DFT results

crystal; symmetry; method; F2 release energy [eV per molecule]; mass loss as F2 in the first decomposition step [%]
Rb2CrF6; No. 164; a search for the first decomposition (r2SCAN+rVV10), in part estimated by learned potentials; 4.37; 5.6